Simulation summary

With DFT-HSE06, we obtain for Tl2SrSnO6 (R3) a calculated min. direct gap of 1.52 eV, a calculated fundamental gap including spin–orbit effects of 1.47 eV and a calculated smallest same-k valence-to-conduction gap with SOC of 1.49 eV.
With DFT-r2SCAN, we obtain for La11Pd4Ga9 (Cmmm) a mean Bader atomic volume of lanthanum of 23.8 Å3, a mean Bader atomic volume of palladium of 23.8 Å3 and a mean Bader atomic volume of gallium of 27.5 Å3.
With DFT-r2SCAN, we obtain for Sc2MgP2 (P4/mbm) a real relative permittivity (n² − k²) at 633 nm of 5.8 and an Im(ε) at 633 nm of 20.
With DFT-r2SCAN, we obtain for Zr6PdAl (I4/mmm) a calculated bandgap energy of 0.0 eV.
Calculations on MnNi4Pt4 (I4/mmm) with DFT-r2SCAN yield a saturation magnetization of 0.81 T and an electron spin polarisation at ε_F of -47 %.
Calculations on ordered Rb2Se0.5S0.5 (P4/mmm) with r2SCAN+rVV10 yield a nearest-neighbour bond length d(Rb–S) of 3.36 Å and a nearest-neighbour bond length d(Rb–Se) of 3.43 Å.
With r2SCAN+U, we obtain for BaAgCoF6 (P1) an average Bader charge of Ag of 0.82 e, an average Bader charge of Ba of 1.75 e, an average Bader charge of Co of 1.97 e and an average Bader charge of F of -0.76 e.
With DFT-r2SCAN, we obtain for Ti3Mn2Ga3 (P-62m) a Curie temperature of 1490 K, a mean-field critical temperature of 1870 K, a Weiss temperature θ_W of 1870 K and a magnon bandwidth of 902 meV.
Calculations on NaLi2BP2O8 (P-1) with r2SCAN shifted to the HSE06 gap yield a RI at 589 nm (42° from the c axis) of 1.56, a n(589 nm) at 6° from the b axis of 1.56 and a refractive index for 589 nm light polarised at an angle of 21° to the a-axis of 1.57.
Calculations on Sc2Pt4AlSi (Amm2) with DFT-r2SCAN yield a density of states at the Fermi level of 0.27 per eV per atom.
With DFT-HSE06, we obtain for CuNbF6 (P-31c) a calculated min. direct gap of 1.95 eV and a calculated fundamental gap including spin–orbit effects of 1.92 eV.
With DFT-r2SCAN, we obtain for Na3Pa3UN8 (R-3m) a volume of 16 A^3/atom.
With r2SCAN shifted to the HSE06 gap, we obtain for Cu2HfSe3 (C2/m) a calculated offset of the absorption onset above the band gap of 0.36 eV, a direct optical absorption onset E_onset at 10 μm⁻¹ of 2.30 eV, an absorption coefficient at 589 nm from direct transitions of 7.5 per μm and a η_max of an ideal 0.5 μm thick solar cell (direct transitions only) of 22.1 %.
Calculations on CsBi(SO4)2 (R-3) with DFT-r2SCAN yield a splitting of the top two valence bands of 0.32 eV.
Calculations on Cs2SrBr4 (Cmce) with r2SCAN+rVV10 yield a nearest-neighbour bond length d(Sr–Br) of 2.97 Å and a nearest-neighbour bond length d(Cs–Br) of 3.52 Å.
Calculations on K2PuSe3 (C2/m) with r2SCAN+rVV10 yield an average Bader charge of K of 0.80 e, an average Bader charge of Pu of 1.85 e and an average Bader charge of Se of -1.15 e.